Computed values

At the r²SCAN level, an O atom (bonded to 1 In, 2 Ga and 1 Zn; to 1 In, 1 Ga and 1 Zn without the defect; 3.33 Å from the defect) at interstitial H (charge -1; as a hydroxyl; nearest metals Ga at 2.3 Å, Ga at 2.3 Å, Zn at 2.8 Å, Zn at 3.0 Å and In at 3.0 Å) in a-In–Ga–Zn–O with cation ratio In:Ga:Zn = 1:2:1 (remark: such values missed their lab check; a learned potential made the glass; metals trap two of the electrons, and in HSE06 such forms are almost never as stable as charge +1; includes a lasting rearrangement of the glass) shows a C_Q (e²qQ/h) of ¹⁷O of 1.47 MHz and an EFG tensor asymmetry of 0.13. At the r2SCAN-D4//ωB97X-D3(BJ) level, the prereaction complex for gas-phase formation of Sc(OH)2Cl and HCl from Sc(OH)Cl2 and H2O by protonolysis (multiplicity = 1) (remark: not checked against measurements) shows a relative enthalpy ΔH at 298 K (isolated reactants taken as zero) of -111.1 kJ mol⁻¹. According to r²SCAN, GaN (P63mc) with P on 6.25% of the N sites (2.7×10²¹ cm⁻³) (periodic array of neutral dopants, at the undoped r2SCAN lattice, no spin-orbit coupling) (remark: not checked against measurements; the valence band edge is ill-defined) has a shift of the lowest VBM sublevel (doped − undoped) of -0.244 eV, a spectral weight of the lowest sublevel of the split valence band edge of 54 %, an energy shift upon doping of the second-lowest component of the split valence band maximum of 0.810 eV and a spectral weight of the second-lowest sublevel of the split valence band edge of 38 %. At the PBEsol on HSE06 geometries level, N on C's site next to Sn on C's site in C (Fd-3m) (charge 0, spin 1/2, about Cs symmetry, nucleus: Sn with 1 N at 1.85 Å and 3 C at 1.88 to 1.92 Å, part of the defect, 2.61 Å from the atom with the most spin) shows a spin-up minus spin-down electron count in the atom's Voronoi cell of 0.008 electrons. According to RPBE//rev-vdW-DF2, the H-transfer step from adsorbed CF3CHO to the Rh(100) surface, CF3CHO* → CF3CO* + H* (remark: not checked against measurements) has a ΔE_rxn (species adsorbed separately) of -0.62 eV. At the HSE level, La on Hf's site next to Ta on Hf's site in monoclinic HfO2 (P21/c) (charge +1, spin 1/2, about C1 symmetry, nucleus: O with 1 O at 2.09 Å and 4 Hf at 2.21 to 2.49 Å, 2.09 Å from the atom with the most spin) shows a ¹⁷O principal hyperfine coupling constant (smallest in magnitude) of 0.88 MHz, an intermediate-magnitude principal value of the ¹⁷O hyperfine tensor of 1.92 MHz, a ¹⁷O principal hyperfine coupling constant (largest in magnitude) of -228 MHz and a core correction A1c to the ¹⁷O Fermi-contact hyperfine coupling of 65.6 MHz. According to RPBE on r2SCAN+rVV10 geometries, FE Hf0.5Zr0.5O2(111) (Pca2_1) between (111)-oriented rhodium plates with no voltage across them (6 cation planes thick, ordered alloy, fcc Rh strained to fit the film, abrupt single-domain model, polarization counted from cubic fluorite, with 1 O added for each outermost cation at its top interface, polarized toward the top interface) (remark: not checked against measurements) has an out-of-plane E-field in the film (negative if depolarizing) of 4.8 MV/cm. According to DLPNO-CCSD(T)/CBS//B3LYP-D4 plus ωB97M-V/SMD solvation, aq. HO2⁻ oxidation of SiH3-SnH3 (Si-Sn bond, cluster model for SiGeSn) (3 extra explicit H2O, [etchant] = 1 M, multistep oxidation pathway) (remark: this method missed its lab check) has a ΔG of the first intermediate (adduct) vs. separated reactants at 25 °C of 20.4 kJ mol⁻¹, a ΔG(IM2) relative to isolated reactants (bond cleaved, new group on central atom, T = 25 °C) of -5.6 kJ mol⁻¹ and a relative Gibbs free energy G_rel of TS3 versus separated reactants, Sn-O formation and O-O bond breaking, 25 °C of 20.3 kJ mol⁻¹. At the G0W0@ωB97X-D3(BJ)//ωB97X-D3(BJ) level, gaseous GaCl2(OtBu) (name: (tert-butoxo)dichlorogallium) (remark: not checked against measurements) shows a binding energy of occupied level 8, counted from the highest, with levels of like energy grouped of 13.7 eV, a binding energy of occupied level 9, counted from the highest, with levels of like energy grouped of 14.4 eV, a binding energy of occupied level 10, counted from the highest, with levels of like energy grouped of 15.2 eV, a binding energy of occupied level 11, counted from the highest, with levels of like energy grouped of 15.8 eV, a binding energy of occupied level 12, counted from the highest, with levels of like energy grouped of 16.5 eV and a binding energy of occupied level 13, counted from the highest, with levels of like energy grouped of 18.9 eV. According to GGA-PBEsol, the band of the Hf-O stretch of O bonded to two Al and Hf (mixed with the Al-O stretch of O bonded to two Al and Hf; one mode per cell) at the reacting site after the step O-H* + HfCl4 → O-HfCl3* + HCl on hydroxylated (0001) surface of α-Al2O3 at a bridging OH coverage of 15.3 nm⁻² (slab model with a cell area of 1.4 nm²) (remark: not checked against measurements; the product may have lower forms; rough, from few k-points) has a per-cell infrared absorption intensity summed over x and y in the surface plane of 370 km/mol. According to HSE, the vacancy–Hf complex (V_La–Hf_La) in hexagonal La2O3 (charge +1, spin 1/2, about C1 symmetry, nucleus: O with 1 O at 1.33 Å and 2 La at 2.63 to 2.79 Å, part of the defect and with the most spin) (remark: a lower, rearranged state exists) has a ¹⁷O principal hyperfine coupling constant (smallest in magnitude) of 53.0 MHz, an intermediate-magnitude principal value of the ¹⁷O hyperfine tensor of 56.2 MHz, a ¹⁷O principal hyperfine coupling constant (largest in magnitude) of -236 MHz and a core correction A1c to the ¹⁷O Fermi-contact hyperfine coupling of 80.6 MHz. According to r2SCAN+rVV10, the reaction Ga* + 3 F* + HNMe2(g) → Ga vacancy + GaF2(NMe2)(g) + HF(g) at a top Ga atom (originally bonded to 6 F) on sixfold-coordinated site on GaF3(01-12) (in-plane supercell area: 2.01 nm2) (remark: this method missed its lab check on which materials etch) has an energy of the overall reaction per atom removed of 4.90 eV.